First-principles data

| Crystal | Case | Functional | Total IAO charge on the outer water molecules [e] |
|---|---|---|---|
| [Ge(C2H3NO2)(OH)3]⁻ in aqueous solution | trigonal bipyramidal, singlet, ligand bound by 1 O on N and 1 carbonyl O; ligand, in any protonation state: acetohydroxamate | ωB97M-V/SMD//B3LYP-D4 with 12 explicit outer waters | -0.31 |